DFT results

hexagonal hafnium nitride HfN (space group #194) | PBEsol | net magnetization 0.00 μB/atom